Simulation summary

Within r2SCAN+DMFT at 600 K with a fixed double counting, Ti₅Fe₄Ru (P4/m) (double counting: fixed, bands: r2scan, kelvin: 600) is found to have a magnetic-ion contribution to the states at the poorer edge of the DMFT gap (0 if there is no gap or a wide band sets it) of 0.00 %.

Within r2SCAN+DMFT at 600 K with a fixed double counting, Co₂Pd₂Zn₃ (I4/mmm) (double counting: fixed, bands: r2scan, kelvin: 600) is found to have a magnetic-ion contribution to the states at the poorer edge of the DMFT gap (0 if there is no gap or a wide band sets it) of 0.00 %.

Ni₇Ge (Fm-3m) was studied in r2SCAN+DMFT at 600 K with a fixed double counting, where its magnetic-ion contribution to the states at the poorer edge of the DMFT gap (0 if there is no gap or a wide band sets it) equals 0.00 %.

Within PBEsol+DMFT at 600 K with U = 6.6 eV and a fixed double counting, NbMn₆Al₆Si₈ (I4/mmm) (u: 6.6, double counting: fixed, bands: pbesol, kelvin: 600) is found to have a magnetic-ion contribution to the states at the poorer edge of the DMFT gap (0 if there is no gap or a wide band sets it) of 0.00 %.

Within PBEsol+DMFT at 600 K with a fixed double counting, CoPd2Te2 (Ibam) (double counting: fixed, bands: pbesol, kelvin: 600) is found to have a magnetic-ion contribution to the states at the poorer edge of the DMFT gap (0 if there is no gap or a wide band sets it) of 0.00 %.

Within r2SCAN+DMFT at 600 K with a fixed double counting, Nb6Mn6Zn2GeSi3 (P-6) (double counting: fixed, bands: r2scan, kelvin: 600) is found to have a magnetic-ion contribution to the states at the poorer edge of the DMFT gap (0 if there is no gap or a wide band sets it) of 0.00 %.

Cr₆PdGa₄ (P4/mmm) (double counting: fixed, bands: pbesol, kelvin: 600) was studied in PBEsol+DMFT at 600 K with a fixed double counting, where its magnetic-ion contribution to the states at the poorer edge of the DMFT gap (0 if there is no gap or a wide band sets it) equals 0.00 %.

YCo₂NiZn₂ (Cmmm) (double counting: fixed, bands: r2scan, kelvin: 600) was studied in r2SCAN+DMFT at 600 K with a fixed double counting, where its magnetic-ion contribution to the states at the poorer edge of the DMFT gap (0 if there is no gap or a wide band sets it) equals 0.00 %.